Computed values

Task: estimate the r2SCAN result for Ga2MnV [P4/mmm].
Answer: average atomic basin volume of vanadium from Bader analysis 11.8 Å3, average atomic basin volume of manganese from Bader analysis 12.4 Å3 and average atomic basin volume of gallium from Bader analysis 15.6 Å3

Q: What does r²SCAN+rVV10 give for Mg3HgPo4 [P-43m]?
A: The average atomic basin volume of magnesium from Bader analysis is 8.3 Å3, the average atomic basin volume of mercury from Bader analysis is 31.9 Å3 and the average atomic basin volume of polonium from Bader analysis is 59.4 Å3.

Task: estimate the r2SCAN result for Ti2AlC [R3m].
Answer: average atomic basin volume of titanium from Bader analysis 10.2 Å3, average atomic basin volume of aluminum from Bader analysis 22.2 Å3 and average atomic basin volume of carbon from Bader analysis 12.9 Å3

Task: estimate the r2SCAN result for PtPd3B2 [Pm].
Answer: average atomic basin volume of palladium from Bader analysis 15.5 Å3, average atomic basin volume of platinum from Bader analysis 17.9 Å3 and average atomic basin volume of boron from Bader analysis 6.3 Å3

Q: What does r2SCAN give for Rh3CoV2 [Cmmm]?
A: The average atomic basin volume of vanadium from Bader analysis is 9.4 Å3, the average atomic basin volume of cobalt from Bader analysis is 11.2 Å3 and the average atomic basin volume of rhodium from Bader analysis is 16.2 Å3.

Q: What does r2SCAN give for MgY2La [Immm]?
A: The average atomic basin volume of lanthanum from Bader analysis is 34.4 Å3, the average atomic basin volume of yttrium from Bader analysis is 30.9 Å3 and the average atomic basin volume of magnesium from Bader analysis is 31.8 Å3.

Task: estimate the r2SCAN result for CaC2O2N2 [R3c].
Answer: average atomic basin volume of calcium from Bader analysis 12.6 Å3, average atomic basin volume of carbon from Bader analysis 3.9 Å3, average atomic basin volume of oxygen from Bader analysis 15.0 Å3 and average atomic basin volume of nitrogen from Bader analysis 13.2 Å3

Task: estimate the r2SCAN result for Ni6Mg6Ca [Immm].
Answer: average atomic basin volume of calcium from Bader analysis 13.8 Å3, average atomic basin volume of magnesium from Bader analysis 7.0 Å3 and average atomic basin volume of nickel from Bader analysis 24.0 Å3

Task: estimate the r²SCAN+rVV10 result for C10H10Cl6CoN2 [P-1].
Answer: average atomic basin volume of nitrogen from Bader analysis 13.2 Å3, average atomic basin volume of hydrogen from Bader analysis 4.9 Å3, average atomic basin volume of cobalt from Bader analysis 12.4 Å3, average atomic basin volume of carbon from Bader analysis 9.9 Å3 and average atomic basin volume of chlorine from Bader analysis 32.2 Å3

Task: estimate the r²SCAN+rVV10 result for Sc3Y2Sb2 [C2/m].
Answer: average atomic basin volume of yttrium from Bader analysis 20.7 Å3, average atomic basin volume of scandium from Bader analysis 20.1 Å3 and average atomic basin volume of antimony from Bader analysis 40.2 Å3

Task: estimate the r2SCAN result for In6AuSr [P4/mmm].
Answer: average atomic basin volume of strontium from Bader analysis 22.7 Å3, average atomic basin volume of gold from Bader analysis 26.6 Å3 and average atomic basin volume of indium from Bader analysis 27.7 Å3

Task: estimate the r2SCAN result for Pt6La2BSb [Cm].
Answer: average atomic basin volume of lanthanum from Bader analysis 20.7 Å3, average atomic basin volume of platinum from Bader analysis 21.8 Å3, average atomic basin volume of boron from Bader analysis 7.1 Å3 and average atomic basin volume of antimony from Bader analysis 18.5 Å3

Q: What does r²SCAN+U+rVV10 give for Mn3CuI8 [C2/m]?
A: The average atomic basin volume of copper from Bader analysis is 13.6 Å3, the average atomic basin volume of manganese from Bader analysis is 13.4 Å3 and the average atomic basin volume of iodine from Bader analysis is 42.6 Å3.

Task: estimate the r2SCAN result for Zr6MnAu2 [P-62m].
Answer: average atomic basin volume of zirconium from Bader analysis 17.6 Å3, average atomic basin volume of manganese from Bader analysis 21.7 Å3 and average atomic basin volume of gold from Bader analysis 28.7 Å3

Q: What does r²SCAN+rVV10 give for TaK2Br6 [P21/c]?
A: The average atomic basin volume of potassium from Bader analysis is 21.7 Å3, the average atomic basin volume of tantalum from Bader analysis is 13.5 Å3 and the average atomic basin volume of bromine from Bader analysis is 37.2 Å3.

Task: estimate the r2SCAN result for YNiGe2 [Immm].
Answer: average atomic basin volume of yttrium from Bader analysis 15.2 Å3, average atomic basin volume of nickel from Bader analysis 14.8 Å3 and average atomic basin volume of germanium from Bader analysis 20.0 Å3

Q: What does r2SCAN give for SrPt2SnGe [P4/nmm]?
A: The average atomic basin volume of strontium from Bader analysis is 18.1 Å3, the average atomic basin volume of platinum from Bader analysis is 25.5 Å3, the average atomic basin volume of tin from Bader analysis is 20.9 Å3 and the average atomic basin volume of germanium from Bader analysis is 16.3 Å3.

Task: estimate the r²SCAN+rVV10 result for Pb2Rb2Te2Se [C2/m].
Answer: average atomic basin volume of rubidium from Bader analysis 31.1 Å3, average atomic basin volume of lead from Bader analysis 34.9 Å3, average atomic basin volume of tellurium from Bader analysis 54.1 Å3 and average atomic basin volume of selenium from Bader analysis 44.5 Å3

Task: estimate the r2SCAN result for ordered CaMg0.5Zn3.5 [P-4m2].
Answer: average atomic basin volume of calcium from Bader analysis 14.8 Å3, average atomic basin volume of magnesium from Bader analysis 7.8 Å3 and average atomic basin volume of zinc from Bader analysis 22.3 Å3

Q: What does r²SCAN+rVV10 give for CrAsTe4 [P2/m]?
A: The average atomic basin volume of chromium from Bader analysis is 12.1 Å3, the average atomic basin volume of arsenic from Bader analysis is 20.3 Å3 and the average atomic basin volume of tellurium from Bader analysis is 32.3 Å3.

Q: What does r²SCAN+U give for Pu3KRb2O12 [R-3m]?
A: The average atomic basin volume of rubidium from Bader analysis is 28.1 Å3, the average atomic basin volume of potassium from Bader analysis is 18.8 Å3, the average atomic basin volume of plutonium from Bader analysis is 13.2 Å3 and the average atomic basin volume of oxygen from Bader analysis is 16.4 Å3.

Q: What does r2SCAN give for Na2C2O4 [P21/c]?
A: The average atomic basin volume of sodium from Bader analysis is 8.4 Å3, the average atomic basin volume of carbon from Bader analysis is 4.7 Å3 and the average atomic basin volume of oxygen from Bader analysis is 16.7 Å3.

Task: estimate the r²SCAN+U result for V6KO11 [P21].
Answer: average atomic basin volume of potassium from Bader analysis 15.9 Å3, average atomic basin volume of vanadium from Bader analysis 7.5 Å3 and average atomic basin volume of oxygen from Bader analysis 11.8 Å3

Task: estimate the r²SCAN+rVV10 result for AlRb6P3 [P21/m].
Answer: average atomic basin volume of rubidium from Bader analysis 28.3 Å3, average atomic basin volume of aluminum from Bader analysis 10.4 Å3 and average atomic basin volume of phosphorus from Bader analysis 45.8 Å3

Task: estimate the r²SCAN+U+rVV10 result for V2Cs3Cl9 [P63/mmc].
Answer: average atomic basin volume of cesium from Bader analysis 35.6 Å3, average atomic basin volume of vanadium from Bader analysis 9.3 Å3 and average atomic basin volume of chlorine from Bader analysis 30.1 Å3

Task: estimate the r²SCAN+rVV10 result for C6H8AgBF4N4 [P-1].
Answer: average atomic basin volume of silver from Bader analysis 21.7 Å3, average atomic basin volume of boron from Bader analysis 1.0 Å3, average atomic basin volume of carbon from Bader analysis 10.6 Å3, average atomic basin volume of nitrogen from Bader analysis 12.6 Å3, average atomic basin volume of hydrogen from Bader analysis 5.2 Å3 and average atomic basin volume of fluorine from Bader analysis 15.3 Å3

Q: What does r²SCAN+U give for BiCrP2O8 [P-3m1]?
A: The average atomic basin volume of bismuth from Bader analysis is 16.9 Å3, the average atomic basin volume of chromium from Bader analysis is 7.7 Å3, the average atomic basin volume of phosphorus from Bader analysis is 2.7 Å3 and the average atomic basin volume of oxygen from Bader analysis is 14.5 Å3.

Task: estimate the r2SCAN result for Cu2Y4S [C2/m].
Answer: average atomic basin volume of yttrium from Bader analysis 20.0 Å3, average atomic basin volume of copper from Bader analysis 29.6 Å3 and average atomic basin volume of sulfur from Bader analysis 26.7 Å3

Task: estimate the r2SCAN result for Sn2PtRhSr [P4/nmm].
Answer: average atomic basin volume of strontium from Bader analysis 18.9 Å3, average atomic basin volume of rhodium from Bader analysis 22.8 Å3, average atomic basin volume of platinum from Bader analysis 28.2 Å3 and average atomic basin volume of tin from Bader analysis 21.5 Å3

Q: What does r2SCAN give for RaBPO5 [P3221]?
A: The average atomic basin volume of radium from Bader analysis is 27.1 Å3, the average atomic basin volume of boron from Bader analysis is 1.2 Å3, the average atomic basin volume of phosphorus from Bader analysis is 2.9 Å3 and the average atomic basin volume of oxygen from Bader analysis is 15.4 Å3.

Task: estimate the r2SCAN result for HfLa3P4 [Cmmm].
Answer: average atomic basin volume of lanthanum from Bader analysis 21.8 Å3, average atomic basin volume of hafnium from Bader analysis 15.0 Å3 and average atomic basin volume of phosphorus from Bader analysis 29.6 Å3

Task: estimate the r²SCAN+rVV10 result for ordered Cs1.5Na0.5US3 [C2/m].
Answer: average atomic basin volume of cesium from Bader analysis 35.8 Å3, average atomic basin volume of sodium from Bader analysis 9.8 Å3, average atomic basin volume of uranium from Bader analysis 20.0 Å3 and average atomic basin volume of sulfur from Bader analysis 32.8 Å3